With DD-r2SCAN, we obtain for Hg_Ge in rutile germanium(IV) oxide (N↑ − N↓ equivalent to 2 μB at q = 0 and 1 μB at q = -1) (remark: such values missed their lab check) a vertical emission energy for recombination of a conduction band electron with the defect in charge state 0 of 1.89 eV, a vertical absorption energy for exciting an electron from the defect at charge -1 to the conduction band of 3.65 eV, a photon energy of vertical emission on hole capture at charge -1, if radiative of 1.35 eV and a vertical valence-band-to-defect transition energy, initial charge 0 of 3.11 eV.
Calculations on Mg on Zn's site next to N on O's site in InGaZnO4 (P2/m) (with its cations ordered, on the O site with 2 Ga + 2 Zn neighbours at a mean 2.03 Å, net spin 1 μB at charge +2 and 0 μB at charge +1, in a metastable form at charge +2) with DD-r2SCAN (remark: one charge is never the lowest (negative U); the pair isn't bound at some charges; such values missed their lab check) yield a vertical emission energy for recombination of a conduction band electron with the defect in charge state +2 of 0.81 eV, a vertical absorption energy for exciting an electron from the defect at charge +1 to the conduction band of 3.93 eV, a photon energy of vertical emission on hole capture at charge +1, if radiative of 0.15 eV and a vertical valence-band-to-defect transition energy, initial charge +2 of 3.27 eV.
Calculations on P_N-F_i in GaN (gallium mononitride) (N↑ − N↓ equivalent to 1 μB at q = 0 and 0 μB at q = -1) with DD-r2SCAN (remark: one charge is never the lowest (negative U); such values missed their lab check) yield a vertical emission energy for recombination of a conduction band electron with the defect in charge state 0 of 1.31 eV, a vertical absorption energy for exciting an electron from the defect at charge -1 to the conduction band of 3.01 eV, a photon energy of vertical emission on hole capture at charge -1, if radiative of 0.68 eV and a vertical valence-band-to-defect transition energy, initial charge 0 of 2.38 eV.
Calculations on Ga_Sn in rutile tin(IV) oxide (P42/mnm, No. 136) (N↑ − N↓ equivalent to 1 μB at q = 0 and 0 μB at q = -1) with DD-r2SCAN (remark: such values missed their lab check) yield a vertical emission energy for recombination of a conduction band electron with the defect in charge state 0 of 1.25 eV, a vertical absorption energy for exciting an electron from the defect at charge -1 to the conduction band of 3.72 eV, a photon energy of vertical emission on hole capture at charge -1, if radiative of 0.27 eV and a vertical valence-band-to-defect transition energy, initial charge 0 of 2.74 eV.
Calculations on C_O in hexagonal lanthanum sesquioxide (P-3m1, No. 164) (total magnetization (μB): 1 for q = +1, 2 for q = 0, metastable minimum for q = +1) with HSE06 hybrid DFT (remark: one charge is never the lowest (negative U); a lower electronic state was found; such energies were too low in their lab check) yield a vertical emission energy for recombination of a conduction band electron with the defect in charge state +1 of 2.73 eV and a vertical absorption energy for exciting an electron from the defect at charge 0 to the conduction band of 4.26 eV.
With r2SCAN meta-GGA, we obtain for Si on Hf's site next to W on Hf's site in monoclinic HfO2 (P21/c) (net spin 1 μB at charge +1 and 2 μB at charge 0, in a metastable form at charge +1) (remark: such energies were too low in their lab check) a vertical emission energy for recombination of a conduction band electron with the defect in charge state +1 of 1.06 eV and a vertical absorption energy for exciting an electron from the defect at charge 0 to the conduction band of 2.74 eV.
With r2SCAN meta-GGA, we obtain for V_O-V_Zn in ZnO (zinc monoxide) (N↑ − N↓ equivalent to 1 μB at q = +1 and 0 μB at q = 0) (remark: one charge would lose its carrier to a band; such energies were too low in their lab check) a vertical emission energy for recombination of a conduction band electron with the defect in charge state +1 of 0.99 eV and a vertical valence-band-to-defect transition energy, initial charge +1 of 0.26 eV.
Calculations on P_Si-O_i in beta-trisilicon tetranitride (total magnetization (μB): 0 for q = +1, 1 for q = 0, metastable minimum for q = +1) with HSE06 hybrid DFT (remark: it has rearranged away from the named sites; the pair isn't bound at some charges; such energies were too low in their lab check) yield a vertical emission energy for recombination of a conduction band electron with the defect in charge state +1 of 1.30 eV and a vertical valence-band-to-defect transition energy, initial charge +1 of 4.46 eV.